## Ag₄Ca₇Si₄ (P4̄3m)
DFT (r2SCAN) results
formation energy: -0.33 eV per atom

## Tl₃Pd₁₃ (P4/mmm)
DFT (r2SCAN) results
formation energy: -0.17 eV per atom

## alpha-Be₃N₂
DFT (r2SCAN) results
formation energy: -1.22 eV per atom
observed: formation enthalpy -140.6 kcal/mol (α, cubic, 298 K)

## scheelite-type NaTcO4 (I41/a)
DFT (r2SCAN) results
formation energy: -1.78 eV per atom

## Be₄Ni₂C (I4/mmm)
DFT (r2SCAN) results
formation energy: -0.09 eV per atom

## Mg₅SiAs₂ (R3̄m)
DFT (r2SCAN) results
formation energy: -0.54 eV per atom

## Mg₂La₃Sb₃O₁₄ (R3̄m)
DFT (r2SCAN) results
formation energy: -2.68 eV per atom

## Au₂Nb (P6/mmm)
DFT (r2SCAN) results
formation energy: -0.17 eV per atom